Al4PdSr (space group Cmcm, #63)
functional: DFT (r2SCAN)
spectral extent of optical hyperbolicity: 0.00 eV
mean imaginary part of the interband dielectric function from 800 to 2500 nm: 43

F6SrTa (space group R-3m, #166)
functional: DFT (r2SCAN)
mean combined spin moment of each Ta atom and the polarization it induces: 1 μB

C17H17N3O2 (space group Pc, #7)
functional: r2SCAN+rVV10 shifted to the HSE06 gap
refractive index extrapolated to infinite wavelength: 1.84
high-frequency dielectric constant ε∞: 3.37
index of refraction at 589 nm: 1.92
long-wavelength Δn: 0.289
birefringence at 589 nm: 0.387
Abbe value: 12

Ga6LaNi6 (space group Immm, #71)
functional: DFT (r2SCAN)
minimum nickel–gallium bond distance d_min: 2.47 Å
dNN(Ni–Ni): 2.50 Å
dNN(Ga–Ga): 2.56 Å
minimum lanthanum–gallium bond distance d_min: 2.89 Å